tetragonal Mg5CdZn2O8 [P4/mmm] (at a pressure of 5 GPa) was studied in GGA-PBEsol, where its frequency of the lowest Γ-point optical mode (negative values denote imaginary frequencies) equals 72.40 1/cm.
RbPdO6Br [P312] (on the lattice of CsPdO6Br) was studied in GGA-PBEsol, where its frequency of the lowest Γ-point optical mode (negative values denote imaginary frequencies) equals 48.46 1/cm, its direction-averaged optical dielectric constant equals 4.894 and its n_avg (long-wavelength limit, mean over directions) equals 2.212.
SrThF6 [Fm-3m] was studied in PET-MAD-S 1.6 (machine-learned potential), where its frequency of the lowest Γ-point optical mode (negative values denote imaginary frequencies) equals -67.43 1/cm.
RbKLiAs [P21/m] was studied in HSE, where its frequency of the lowest Γ-point optical mode (negative values denote imaginary frequencies) equals 51.77 1/cm.
orthorhombic CoCu5 [Cmmm] was studied in r²SCAN, where its frequency of the lowest Γ-point optical mode (negative values denote imaginary frequencies) equals 159.2 1/cm.
Ta2AlC MAX phase [P63/mmc] was studied in GGA-PBEsol, where its frequency of the lowest Γ-point optical mode (negative values denote imaginary frequencies) equals 64.27 1/cm.
Within GGA-PBEsol, orthorhombic K2PtSe2 [Cmc2_1] is found to have a frequency of the lowest Γ-point optical mode (negative values denote imaginary frequencies) of 16.68 1/cm, a direction-averaged optical dielectric constant of 6.059 and a n_avg (long-wavelength limit, mean over directions) of 2.462.
Within r²SCAN, monoclinic CuHg2AlTe4 [Cm] is found to have a frequency of the lowest Γ-point optical mode (negative values denote imaginary frequencies) of 19.05 1/cm.
TaNbSiGe [Pmm2] was studied in PET-MAD-S 1.6 (machine-learned potential), where its frequency of the lowest Γ-point optical mode (negative values denote imaginary frequencies) equals 132.4 1/cm.
hexagonal LaInO3 [P6_3/mmc] (uniaxially strained by -3% along [11-20], zero transverse strain) was studied in r²SCAN, where its frequency of the lowest Γ-point optical mode (negative values denote imaginary frequencies) equals 68.98 1/cm, its direction-averaged optical dielectric constant equals 4.163 and its n_avg (long-wavelength limit, mean over directions) equals 2.040.
BeTe [F-43m] (-2.25% uniaxial strain along [110], other dimensions held) was studied in PET-OMat-S (machine-learned potential), where its frequency of the lowest Γ-point optical mode (negative values denote imaginary frequencies) equals 466.2 1/cm.
Within DFT-LDA, hexagonal YZrB4 [P6/mmm] is found to have a frequency of the lowest Γ-point optical mode (negative values denote imaginary frequencies) of 199.7 1/cm.
PdPt [C2/m] was studied in HSE12s, where its frequency of the lowest Γ-point optical mode (negative values denote imaginary frequencies) equals 92.30 1/cm.
Within r²SCAN, cubic Sc2Hf2O7 [Fd-3m] is found to have a frequency of the lowest Γ-point optical mode (negative values denote imaginary frequencies) of -138.7 1/cm, a direction-averaged optical dielectric constant of 4.763, a n_avg (long-wavelength limit, mean over directions) of 2.182 and a Δn (ne − no) of 0.000.
Within HSE, Sr2Fe2OS2H2 [I4/mmm] is found to have a frequency of the lowest Γ-point optical mode (negative values denote imaginary frequencies) of 85.08 1/cm.
Within r²SCAN, CsRb2Au3As2 [R-3m] is found to have a frequency of the lowest Γ-point optical mode (negative values denote imaginary frequencies) of 41.96 1/cm, a direction-averaged optical dielectric constant of 6.886 and a n_avg (long-wavelength limit, mean over directions) of 2.624.